DFT results

When NaGaGeO4 [#82] is calculated with r²SCAN, the bulk elastic modulus is 56 GPa.
When BaMg2Sb2 [P-3m1] is calculated with the study of doping limits (r²SCAN, against HSE06's band edges), the p-type doping limit above the VBM is -0.17 eV and the n-type doping limit (E_CBM − EF) is -0.51 eV.
We ran r²SCAN on Na2LiPd2 [#139] and found that its average volume per atom is 18.8 Å³ per atom.
When the (010) surface of ScCo2RuB2 [Cmmm] is calculated with RPBE (remark: on the ScRu side of (010), next to Ru and Sc), the Ea(N2(g) dissociative adsorption, RPBE) is 0.65 eV, the activation barrier Ea for N2(ads) dissociation calculated with the RPBE functional is 1.84 eV, the DFT-RPBE transition state energy for dissociative chemisorption of N2 is 0.65 eV and the final-state energy EFS for N2 dissociation (adjacent fragments, RPBE) is -0.33 eV.